First-principles data

With DFT (PBEsol), we obtain for polar orthorhombic (Pca21) HfO2 with Be on 6.25% of the cation sites and compensating vacancies on 3.12% of the O sites (stress-free, one quasi-random Hf30Be2O62 cell) (remark: not checked against measurements) a lattice constant a of 5.208 Å, a lattice constant b of 5.030 Å and a lattice constant c of 5.047 Å. Calculations on rutile TiO2 with 1 Lu for Ti and 1 F for O in 8 formula units (lowest arrangement found, stress-free, space group Imm2, the ideal rutile cell's axes a ≤ b) with DFT (PBEsol) (remark: not checked against measurements) yield a lattice constant a of 4.646 Å, a lattice constant b of 4.646 Å, a lattice constant c of 3.007 Å, a volume per formula unit of 32.44 Å³ and a largest deviation of a cell angle from 90° of 1.9 degrees. Calculations on a random hcp Ru0.667Mo0.333 alloy with DFT (r2SCAN) yield a lattice constant a of 2.740 Å, a lattice constant c of 4.372 Å, a mean Mo-Mo bond length of 2.775 Å, a mean Mo-Ru bond length of 2.717 Å and a mean Ru-Ru bond length of 2.709 Å. With r²SCAN+rVV10, we obtain for Sr-substituted anatase TiO$_2$ with 2 Sr on the Ti sublattice and 2 vacancies on the O sublattice per 8 f.u. (lowest arrangement found, stress-free, space group P-1, the ideal anatase cell's axes a ≤ b) (remark: not checked against measurements; the anatase cell is probably only metastable; the anatase cell is partly reconstructed) a lattice constant a of 3.695 Å, a lattice constant b of 3.913 Å, a lattice constant c of 10.850 Å, a volume per formula unit of 38.93 Å³ and a largest deviation of a cell angle from 90° of 5.5 degrees. Calculations on Ti-substituted Pca2₁ ZrO$_2$, 6.25% of cation sites ((111) film at +2% biaxial strain, one quasi-random Zr30Ti2O64 cell) with DFT (PBEsol) (remark: not checked against measurements) yield a lattice constant a of 5.310 Å, a lattice constant b of 5.065 Å and a lattice constant c of 5.081 Å. With r²SCAN+rVV10, we obtain for HfO$_2$, polar orthorhombic phase (Pca21) ((001) film at +2% biaxial strain) (remark: not checked against measurements) a lattice constant a of 5.336 Å, a lattice constant b of 5.119 Å and a lattice constant c of 4.987 Å. With DFT (r2SCAN), we obtain for B3-type Al$_{0.67}$Sc$_{0.33}$N with cation-site occupancies of 2.08% Mg and 2.08% Ti (stress-free, one quasi-random Al30Sc16TiMgN48 cell) (remark: not checked against measurements) a lattice constant a of 4.549 Å. With DFT (PBEsol), we obtain for polar orthorhombic (Pca21) Hf0.5Zr0.5O2 with Ca on 3.12% of the cation sites and compensating vacancies on 1.56% of the O sites ((111) film at +1% biaxial strain, one quasi-random Zr16Hf15CaO63 cell) (remark: not checked against measurements) a lattice constant a of 5.265 Å, a lattice constant b of 5.063 Å and a lattice constant c of 5.091 Å. With DFT (r2SCAN), we obtain for hafnium-doped, cation-deficient Al$_{0.75}$Sc$_{0.25}$N, hexagonal BN-like polymorph with planarity enforced, 12.5% dopant and 4.17% compensating vacancies on cation sites (stress-free, one quasi-random Al28Sc12Hf6N48 cell) (remark: not checked against measurements) a lattice constant a of 3.457 Å and a lattice constant c of 4.357 Å. With r²SCAN+rVV10, we obtain for rutile TiO$_2$ with 2 Ti replaced by Hf in a supercell of 8 formula units (one quasi-random cell, stress-free, space group P1, the ideal rutile cell's axes a ≤ b) (remark: not checked against measurements) a lattice constant a of 4.653 Å, a lattice constant b of 4.656 Å, a lattice constant c of 3.019 Å, a volume per formula unit of 32.69 Å³ and a largest deviation of a cell angle from 90° of 0.2 degrees. Calculations on Ni2TaAl in Fm-3m with DFT (r2SCAN) (remark: the lattice has imaginary phonons at 295 K in one or more functionals) yield a lattice constant a of 5.9359 Å. As measured, Ni2TaAl (Fm-3m) has a = 5.949 Å (Cu2MnAl type). Calculations on La-substituted polar orthorhombic ZrO$_2$ with La on 6.25% of cation sites and 1.56% of the O sites vacant to compensate it ((001) film at +1% biaxial strain, one quasi-random Zr30La2O63 cell) with r²SCAN+rVV10 (remark: not checked against measurements) yield a lattice constant a of 5.353 Å, a lattice constant b of 5.137 Å and a lattice constant c of 5.098 Å.